DFT results

DFT (r2SCAN) run on In7Zn5 [Pmm2, no. 25], lattice parameters set to In7Sn5 values (remark: doubtful) finished: density of states within about 0.4 eV of the Fermi energy = 0.429 states/eV per atom